Calculated properties

Within HSE06 on r2SCAN geometries, SnO2 (P42/mnm) with a substitutional titanium concentration of 1.1×10²¹ cm⁻³ (4.17% of the tin positions) (neutral dopants in a periodic supercell, undoped r2SCAN lattice parameters, without SOC) (remark: not checked against measurements) is found to have a mean energy of the lowest Ti d level in the conduction band (above the valence band edge) of 4.27 eV, a bottom of the lowest Ti d level in the conduction band (above the valence band edge) of 4.23 eV, a top of the lowest Ti d level in the conduction band (above the valence band edge) of 4.30 eV, a filling of the lowest Ti d level in the conduction band of 0.0 % and a share on Ti of the lowest Ti d level in the conduction band of 74 %.

Within DFT-r2SCAN, Ti-doped SnO2 (P42/mnm, 3.12% of Sn sites substituted, 8.6×10²⁰ cm⁻³) (neutral dopants in a periodic supercell, undoped r2SCAN lattice parameters, without SOC) (remark: not checked against measurements) is found to have a mean energy of the lowest Ti d level in the conduction band (above the valence band edge) of 2.92 eV, a bottom of the lowest Ti d level in the conduction band (above the valence band edge) of 2.84 eV, a top of the lowest Ti d level in the conduction band (above the valence band edge) of 3.06 eV, a filling of the lowest Ti d level in the conduction band of 0.0 % and a share on Ti of the lowest Ti d level in the conduction band of 79 %.